{"formula": "(100) surface of Si0.5Ge0.5 in the 2×1 reconstruction with one Cl at each end of every dimer", "case": "etch step (*Ge)2SiCl2 + HCl(g) → (*Ge)SiCl3 + *GeH (HCl breaking the Si-Ge back bond; once the site has reacted with 1 Cl2), site: Si, initial bonds: Cl 2.03 Å, Cl 2.09 Å, Ge 2.37 Å, Ge 2.43 Å, bond broken: 2.37 Å, cell area: 1.22 nm²", "xc": "transition-state theory on RPBE//r2SCAN+rVV10", "remark": "r2SCAN+rVV10 missed its lab check on barriers; a lower path may exist; includes the strain of a crowded layer; one random arrangement of the alloy; other bonds change too", "decadic logarithm of the barrier-crossing frequency per vacant site in s⁻¹ from the gas at 1 Torr and 25 °C": -33.3, "decadic logarithm of the barrier-crossing frequency per vacant site in s⁻¹ from the gas at 1 Torr and 250 °C": -18.1, "decadic logarithm of the barrier-crossing frequency per vacant site in s⁻¹ from the gas at 1 Torr and 600 °C": -9.8}
{"formula": "α-cristobalite SiO2(101) with a surface F concentration of 4.9 × 10¹⁴ atoms/cm²", "case": "etch step (*O)3SiF + COF2(g) → (*O)2SiF2 + *OCOF (COF2 breaking the Si-O back bond), computational cell spanning 1.63 nm² in the surface plane", "xc": "transition-state theory on HSE06-D3(BJ)//r2SCAN+rVV10", "remark": "r2SCAN+rVV10 missed its lab check on barriers", "decadic logarithm of the barrier-crossing frequency per vacant site in s⁻¹ from the gas at 1 Torr and 25 °C": -32.0, "decadic logarithm of the barrier-crossing frequency per vacant site in s⁻¹ from the gas at 1 Torr and 250 °C": -18.0, "decadic logarithm of the barrier-crossing frequency per vacant site in s⁻¹ from the gas at 1 Torr and 600 °C": -10.3, "log10(k/s⁻¹) for barrier crossing from the adsorbed state at 25 °C": -25.1, "log10(k/s⁻¹) for barrier crossing from the adsorbed state at 250 °C": -9.8}
{"formula": "Si(001)-(2×1):H at an in-plane strain of −3.0%", "case": "reaction Si2H6(g) + H* → SiH3* + SiH4(g) (exchange with a surface group; the molecule's Si atom gives one of its own H atoms to the leaving group, and takes the surface's) at a surface Si atom, cell cross-section 2.22 nm² parallel to the surface", "xc": "transition-state theory on rev-vdW-DF2//r2SCAN+rVV10", "remark": "not checked against measurements", "log10 of the number of barrier crossings per second per free site from the gas at 1 Torr, 400 °C": -8.5, "log10 of the number of barrier crossings per second per free site from the gas at 1 Torr, 600 °C": -5.9, "log10 of the number of barrier crossings per second per free site from the gas at 1 Torr, 800 °C": -4.2, "log10 of the number of barrier crossings per second per free site from the gas at 1 Torr, 1000 °C": -3.0, "log10(k/s⁻¹) from the adsorbed state at 400 °C": 0.2, "log10(k/s⁻¹) from the adsorbed state at 600 °C": 3.1}
{"formula": "hydrogen-passivated germanium (110) surface outside the reaction site", "case": "reaction SiH3Cl(g) → SiH2Cl* + H* (dissociative adsorption) at two bonded surface atoms (bare Ge and bare Ge), cell cross-section 1.36 nm² parallel to the surface", "xc": "transition-state theory on HSE06-D3(BJ)//r2SCAN+rVV10 with a ωB97M-V cluster correction", "remark": "r2SCAN+rVV10 missed its lab check on barriers", "log10 of the number of barrier crossings per second per free site from the gas at 1 Torr, 300 °C": -1.9, "log10 of the number of barrier crossings per second per free site from the gas at 1 Torr, 400 °C": -1.4, "log10 of the number of barrier crossings per second per free site from the gas at 1 Torr, 500 °C": -1.0, "log10(k/s⁻¹) from the adsorbed state at 300 °C": 5.2, "log10(k/s⁻¹) from the adsorbed state at 400 °C": 6.2, "log10(k/s⁻¹) from the adsorbed state at 500 °C": 6.9}
{"formula": "H-covered 4H-SiC(0001) with bilayer steps", "case": "reaction NH2(g) + H* → NH3(g) (abstraction by a radical) at a surface C atom at a step's edge, 2.62 nm² cell", "xc": "transition-state theory on ωB97M-V//r2SCAN+rVV10 with a CCSD(T) cluster correction", "remark": "r2SCAN+rVV10 missed its lab check on barriers", "log10 of the number of barrier crossings per second per free site from the gas at 1 Torr, 1100 °C": 2.6, "log10 of the number of barrier crossings per second per free site from the gas at 1 Torr, 1350 °C": 2.9, "log10 of the number of barrier crossings per second per free site from the gas at 1 Torr, 1600 °C": 3.1}
{"formula": "fluorinated α-Al2O3(0001) with 10.2 F/nm²", "case": "ligand transfer F* + Hhfac → hfac* + HF, which hands hfac to a top Al atom (originally bonded to 2 O and 2 F), simulation cell with a 1.37 nm² cross-section parallel to the surface", "xc": "transition-state theory on HSE06-D3(BJ)//r2SCAN+rVV10", "remark": "r2SCAN+rVV10 missed its lab check on barriers; the starting site has a lower form", "common logarithm of the reaction frequency per free site in s⁻¹ at 150 °C, gas supplied at 1 Torr": 3.1, "common logarithm of the reaction frequency per free site in s⁻¹ at 250 °C, gas supplied at 1 Torr": 2.2, "common logarithm of the reaction frequency per free site in s⁻¹ at 350 °C, gas supplied at 1 Torr": 1.7, "log10(k/s⁻¹) from the adsorbed state at 150 °C": 4.6, "log10(k/s⁻¹) from the adsorbed state at 250 °C": 6.1, "log10(k/s⁻¹) from the adsorbed state at 350 °C": 7.1}
{"formula": "a-InGaZnO4 surface, no adsorbates", "case": "etch step CH3F(g) → CH3 (on 1 O) + F (on 1 In and 1 Zn) (CH3F breaking its C-F bond), simulation cell with a 1.16 nm² cross-section parallel to the surface", "xc": "transition-state theory on rev-vdW-DF2//r2SCAN+rVV10", "remark": "not checked against measurements; one patch of a glass that a learned potential made", "common logarithm of the reaction frequency per free site in s⁻¹ at 25 °C, gas supplied at 1 Torr": -14.9, "common logarithm of the reaction frequency per free site in s⁻¹ at 250 °C, gas supplied at 1 Torr": -7.8, "common logarithm of the reaction frequency per free site in s⁻¹ at 600 °C, gas supplied at 1 Torr": -3.7, "log10(k/s⁻¹) from the adsorbed state at 25 °C": -14.8, "log10(k/s⁻¹) from the adsorbed state at 250 °C": -3.4, "log10(k/s⁻¹) from the adsorbed state at 600 °C": 2.7}
{"formula": "clean Si(001)-(2×1) with one Sn atom in the nearest equivalent top-layer site not bonded to the reaction site", "case": "reaction PH3(g) → PH2* + H* (dissociative adsorption) at the two atoms of one dimer (bare Si and bare Si), cell cross-section 2.36 nm² parallel to the surface", "xc": "transition-state theory on r2SCAN+rVV10", "remark": "this method missed its lab check on barriers", "log10 of the number of barrier crossings per second per free site from the gas at 1 Torr, 800 °C": 4.6, "log10 of the number of barrier crossings per second per free site from the gas at 1 Torr, 1000 °C": 4.4}
{"formula": "bare Nb(110)", "case": "etch step SF6(g) → 5 F (each on 3 Nb) + SF (on 3 Nb) (SF6 breaking its S-F bond), 1.23 nm² cell", "xc": "transition-state theory on rev-vdW-DF2//r2SCAN+rVV10", "remark": "not checked against measurements", "common logarithm of the reaction frequency per free site in s⁻¹ at 600 °C, gas supplied at 1 Torr": 4.4}
{"formula": "β-Si3N4 (0001) surface with NH2 and NH densities of 6.0 and 6.0 nm⁻², respectively", "case": "reaction N-SiCl3* + N2H4 → N-SiCl2(NHNH2)* + HCl (co-reactant's ligand exchange; following N-H* + SiCl4 → N-SiCl3* + HCl; the grafted Si is bonded to one NH of the surface), cell cross-section 1.50 nm² parallel to the surface", "xc": "transition-state theory on rev-vdW-DF2//r2SCAN+rVV10", "remark": "r2SCAN+rVV10 missed its lab check on barriers; the products lie above the transition state", "log10 of the number of barrier crossings per second per free site from the gas at 1 Torr, 100 °C": -1.2, "log10 of the number of barrier crossings per second per free site from the gas at 1 Torr, 200 °C": -0.8, "log10 of the number of barrier crossings per second per free site from the gas at 1 Torr, 300 °C": -0.5, "log10 of the number of barrier crossings per second per free site from the gas at 1 Torr, 400 °C": -0.3, "log10(k/s⁻¹) from the adsorbed state at 100 °C": 4.6, "log10(k/s⁻¹) from the adsorbed state at 200 °C": 6.5}